Simulation summary

Within r2SCAN+D3(BJ)-ATM, La4TeSe3At4 (Cm) is found to have a formation energy of -2.01 eV per atom.

Within SG4, Al4N2PAs (I-42m) is found to have a formation energy of -0.59 eV per atom.

Within hybrid DFT (HSE06), Nb3Pd (Pm-3n) (remark: doubtful: it includes the strain energy of another functional's geometry) is found to have a formation energy of -0.20 eV per atom.

Within LAK, Ga2Ti2La (I4/mmm, No. 139) (remark: doubtful: it includes the strain energy of another functional's geometry) is found to have a formation energy of -0.46 eV per atom.

Within hybrid DFT (HSE06), Mo2Nb2CN2 (Imm2, No. 44) is found to have a formation energy of -0.57 eV per atom.

GaFe5 (Cmmm, No. 65) was studied in N12, where its formation energy equals -0.11 eV per atom.

Pd2SrRaO6 (P3m1, No. 156) was studied in hybrid DFT (HSE06), where its formation energy equals -1.39 eV per atom.

In3Ru2Ti3 (P-62m, No. 189) was studied in DFT (r2SCAN), where its formation energy equals -0.41 eV per atom.

Y2PBi (P4/nmm, No. 129) was studied in hybrid DFT (HSE06), where its formation energy equals -1.10 eV per atom.

Within DFT (r2SCAN), LuSc2LaO6 (P3m1, No. 156) is found to have a formation energy of -3.65 eV per atom.

IrTa2 (I4/mmm, No. 139) was studied in optPBE-vdW, where its formation energy equals -0.34 eV per atom.

Within TM, Al2GaSb3 (Imm2, No. 44) is found to have a formation energy of -0.05 eV per atom.

Within DFT (PBEsol), PdPtLa2P2 (P-6m2, No. 187) is found to have a formation energy of -1.38 eV per atom.

Within optB88-vdW, WMoTi4C4 (Pm, No. 6) is found to have a formation energy of -0.71 eV per atom.

In3Sc2YTe6 (C2/m, No. 12) was studied in r2SCAN+rVV10, where its formation energy equals -1.05 eV per atom.

Within BEEF-vdW, Ru3NbSi4 (R3, No. 146) is found to have a formation energy of -0.53 eV per atom.

Within r2SCAN+rVV10+SOC, HgCd3S2Te2 (P3m1, No. 156) is found to have a formation energy of -0.52 eV per atom.

In3PAs2 (P6_3mc, No. 186) was studied in PET-MAD-S 1.6 (machine-learned potential), where its formation energy equals -0.37 eV per atom.

Within SOGGA, Ir3WO8 (R-3, No. 148) is found to have a formation energy of -1.09 eV per atom.

Within DFT-LDA, TiNa2Rb2Se4 (C222, No. 21) is found to have a formation energy of -1.15 eV per atom.

Within optB88-vdW, Au5V (P2/m, No. 10) (remark: doubtful: it includes the strain energy of another functional's geometry) is found to have a formation energy of 0.02 eV per atom.

Within optB86b-vdW, ordered AlAs0.4P0.6 (R3m, No. 160) (remark: doubtful: it includes the strain energy of another functional's geometry) is found to have a formation energy of -0.58 eV per atom.

Within DFT (r2SCAN), Zr2NbIr (Ama2) is found to have a formation energy of -0.47 eV per atom.

YCoC2 (Amm2) was studied in DFT (PBEsol), where its formation energy equals -0.43 eV per atom.

Within DFT (r2SCAN), ZnHg3S3Te (Pm, No. 6) is found to have a formation energy of -0.35 eV per atom.

Within SCAN, HfHgSe2 (R-3m) is found to have a formation energy of -1.06 eV per atom.

Ge2As2O (Cmc2_1, No. 36) was studied in r2SCAN+D3(BJ), where its formation energy equals -0.40 eV per atom.

Within r2SCAN+SOC, Sr2MgAg (R3m) is found to have a formation energy of -0.11 eV per atom.

Within DFT (PBEsol), GaZnLa (P4/nmm, No. 129) is found to have a formation energy of -0.43 eV per atom.

Within DFT (r2SCAN), GaInZnTe4 (I-4, No. 82) is found to have a formation energy of -0.48 eV per atom.

Within N12, TaAuO3 (R-3c, No. 167) is found to have a formation energy of -1.65 eV per atom.

Within rSCAN, Al3CuRu2 (P4/mmm, No. 123) (remark: doubtful: it includes the strain energy of another functional's geometry) is found to have a formation energy of -0.61 eV per atom.